{"compound": "Sr₂RhCu₃As₄", "space_group": "P4̄m2", "method": "DFT (r2SCAN)", "permittivity at 633 nm (ε1)": -3.5, "permittivity at 633 nm (ε2)": 8.7}
{"compound": "Zr₄RuPd", "space_group": "Cmmm", "method": "DFT (r2SCAN)", "permittivity at 633 nm (ε1)": -1.6, "permittivity at 633 nm (ε2)": 28}
{"compound": "Bi₃ScO₇", "space_group": "C222₁", "method": "DFT (r2SCAN)", "permittivity at 633 nm (ε1)": 5.3, "permittivity at 633 nm (ε2)": 2.6}
{"compound": "PdPtGe₂", "space_group": "Pmn2₁", "method": "DFT (r2SCAN)", "permittivity at 633 nm (ε1)": 4.8, "permittivity at 633 nm (ε2)": 23}
{"compound": "copper(I) antimonide", "space_group": "P6₃/mmc", "method": "DFT (r2SCAN)", "permittivity at 633 nm (ε1)": -18, "permittivity at 633 nm (ε2)": 25}
{"compound": "NbO-type molybdenum mononitride", "method": "DFT (r2SCAN)", "permittivity at 633 nm (ε1)": -1.0, "permittivity at 633 nm (ε2)": 28}
{"compound": "Pd2InGa2", "space_group": "P-3m1", "method": "DFT (r2SCAN)", "permittivity at 633 nm (ε1)": 2.1, "permittivity at 633 nm (ε2)": 27}
{"compound": "gamma′-TiCo₃", "method": "DFT (r2SCAN)", "permittivity at 633 nm (ε1)": 12, "permittivity at 633 nm (ε2)": 44}